Crystal & Space group & System & Theory & Energy difference ΔE with respect to the unstrained lattice [meV/atom] & Axial stress under uniaxial loading (tensile positive) [GPa] \\
\hline
HgZnTe2 & P3m1 & +1.5% uniaxial strain along [0001] & DFT (PBEsol) & 1.444 & 1.045 \\